DFT results

formula; symmetry; system; method; remark; result; experimental value
In3AlN3Sb; Cm, no. 8; -; SCAN; -; N(E) within ~0.2 eV of E_F 0.041 states/eV per atom; -
Pb2TiNbO6; P4/mmm; +2% biaxial strain in the (001) plane; HISS; -; "N(E) within ~0.2 eV of E_F 0.208 states/eV per atom; elastic strain energy 11.96 meV per atom; avg. in-plane stress (+ = tension) 7.411 GPa"; -
CoW; Pm-3m, no. 221; -; r2SCAN+SOC; not the ground state; "N(E) within ~0.2 eV of E_F 0.694 states/eV per atom; highest spin moment of any atom 1.796 μB; maximum magnitude of the site-projected orbital moment 0.106 μB"; -
In2Sb2SeSTe4; P2/m, no. 10; -; LDA (VWN); -; N(E) within ~0.2 eV of E_F 0.376 states/eV per atom; -
Sn2Si3C4Ge; P3m1, no. 156; uniaxially strained by +1% along [11-20]; LDA; -; N(E) within ~0.2 eV of E_F 0.102 states/eV per atom; -
CsCl-type MnRh; -; biaxially strained by +1.6% in the (110) plane; HSEsol; -; "N(E) within ~0.2 eV of E_F 0.631 states/eV per atom; DOS spin polarization near E_F 34.01 %; highest spin moment of any atom 4.220 μB; elastic strain energy 4.166 meV per atom; avg. in-plane stress (+ = tension) 3.096 GPa"; unstrained MnRh (tetragonal CuAu (L1_0) type, P4/mmm): ordered moment 2.3 μB (for Mn, 77 K, neutron diffraction)
ZrAgInAl; Pmmm; on the lattice of ZrZnInAl; WC; -; "N(E) within ~0.2 eV of E_F 0.379 states/eV per atom; average electron speed at the Fermi level 5.790 10⁵ m/s"; -
HfV2C2; R-3m, no. 166; -; HSE06; -; N(E) within ~0.2 eV of E_F 0.243 states/eV per atom; -